First-principles data

+1% strained Rh(111); RPBE; lowest ΔE for place exchange with the second layer 0.00 eV; deviation of OH above the scaling line 0.02 eV
yttrium monoaluminate (space group No. 63); DFT-r2SCAN; ρ 5.35 g/cm3; E_coh 6.76 eV per atom [expt.: YAlO3 (Pnma): density = 5.37 g/cm³ (298 K, Ce-activated)]
IrLaP (space group No. 109); DFT-r2SCAN; average volume per atom 21 Å³/atom
titanium monoarsenide (space group No. 194); DFT-r2SCAN; ρ 5.90 g/cm3; energy relative to competing phases -156 meV/atom; E_coh 4.84 eV per atom; D(E_F) 0.47 per eV per atom